Compound  Space group  Case  Theory  Result
ZnFeO(AsO4)  P212121  -  r2SCAN+U  incompressibility 70 GPa
Ba2CaReO6  #2  -  hybrid DFT (HSE06)  calculated E_gap 1.2 eV
BaCuBr4  #119  -  hybrid DFT (HSE06)  magnitude of the largest Cu magnetic moment within atomic spheres 0.54 μB
C7H5Br2NS  #14  -  r2SCAN+rVV10 shifted to the HSE06 gap  index of refraction along b at a wavelength of 589 nm 1.81; n(589 nm) at 20° from c 1.90; refractive index at 589 nm for light polarized at 29° to a 2.17
Ti2S  #62  -  DFT (r2SCAN)  lightness in the CIE L*a*b* color space 80; redness (a*) 1; CIELAB yellow-blue coordinate b* 2; CIELAB chroma C* 2
Ag2MoO4 (silver molybdate)  #8  -  DFT (r2SCAN)  average Bader charge of Ag 0.71 e; average Bader charge of Mo 2.73 e; average Bader charge of O -1.04 e
Li2Cu2UTe4  #12  -  hybrid DFT (HSE06)  calculated Eg (direct) 0.86 eV
C10H20O6  #4  -  r2SCAN+rVV10  mean atomic volume 8 Å^3/atom
Rb4K3LiBr8  R-3m  -  hybrid DFT (HSE06)  calculated E_gap 5.4 eV
Sr2CaRhO6  #14  -  DFT (r2SCAN)  elastic stiffness C11 184 GPa; elastic stiffness C12 108 GPa; elastic stiffness C13 80.5 GPa; elastic stiffness C22 176 GPa; elastic stiffness C23 68.9 GPa; elastic stiffness C33 225 GPa
FePtAs6  #12  Mössbauer signal from 57Fe nuclei  DFT (r2SCAN)  Fe Mössbauer shift δ (w.r.t. alpha-Fe) 0.21 mm/s; quadrupole splitting (QS) at the Fe site -0.26 mm/s; Fe-site Vzz -1.44 ×10²¹ V/m²; η of the EFG at Fe 0.79
Sr3Ga2Si3  #63  -  DFT (r2SCAN)  Si–Si nearest-neighbor distance 2.33 angstrom; distance between the nearest gallium and silicon atoms 2.47 angstrom; distance between the nearest strontium and silicon atoms 3.17 angstrom
CuSn2TeS3  #166  -  r2SCAN+rVV10  elastic stiffness C11 123 GPa; elastic stiffness C12 46.7 GPa; elastic stiffness C13 26.7 GPa; elastic stiffness C33 49.3 GPa; elastic stiffness C44 11.1 GPa; elastic stiffness C14 -0.4 GPa
FeNiAs  #129  -  DFT (r2SCAN)  magnetic polarization J 0.81 T; Fermi-level spin polarization -23 %
orthoferrite ytterbium ferrite  #62  -  r2SCAN+U  average Bader charge of Yb 2.16 e; average Bader charge of Fe 1.89 e; average Bader charge of O -1.35 e
YPd2Al  P63/mmc  -  DFT (r2SCAN)  Y-site Vzz -5.75 ×10²¹ V/m²; η of the EFG at Y 0.00; Al-site Vzz 3.28 ×10²¹ V/m²; η of the EFG at Al 0.00; magnitude of the Al quadrupole coupling constant 11.6 MHz; highest NQR transition frequency for Al 3.49 MHz
C9H13F6N2O2PRu  #1  -  r2SCAN+rVV10  F 2p PDOS per atom integrated over occupied states 5.6; F 2p-band center vs. VBM (occupied states) -5.41 eV
CaYbGe2N4  I-4  -  DFT (r2SCAN)  Ca-site Vzz 5.40 ×10²¹ V/m²; η of the EFG at Ca 0.00; magnitude of the Ca quadrupole coupling constant 5.32 MHz; highest NQR transition frequency for Ca 1.14 MHz; N-site Vzz 4.18 ×10²¹ V/m²; η of the EFG at N 0.31
C18H16O2  #14  -  r2SCAN+rVV10  VB1–VB2 splitting 0.00 eV
HfAgZn4  #123  -  DFT (r2SCAN)  incompressibility 109 GPa
Ba3PbI2  C2/c  -  r2SCAN+rVV10  average Bader volume per Ba atom 32.2 Å^3; average Bader volume per Pb atom 65.5 Å^3; average Bader volume per I atom 54.7 Å^3
La3Ni2In3  #189  -  DFT (r2SCAN)  Re(ε) at 633 nm -4.2; imaginary part of the dielectric constant at a wavelength of 633 nm 18
Cs2KGa3F12  #166  -  r2SCAN shifted to the HSE06 gap  direct optical absorption onset E_onset at 1 μm⁻¹ 8.26 eV; calculated onset energy in excess of the band gap Eg 0.17 eV; direct optical absorption onset E_onset at 10 μm⁻¹ 9.06 eV; direct absorption coefficient at 589 nm 0.00 per μm; ideal solar cell efficiency η (thickness L = 0.5 μm, direct absorption) 0.0 %
LaRuZn3  #11  -  DFT (r2SCAN)  plasma frequency ωp 3.74 eV; rms electron group velocity at EF 4.64 ×10⁵ m/s; interconnect figure of merit ρλ 17.2 ×10⁻¹⁶ Ω m²; lowest plasma frequency ωp 2.43 eV; Drude plasma energy (maximum over directions) 5.43 eV; ρλ product along the best axis 8.61 ×10⁻¹⁶ Ω m²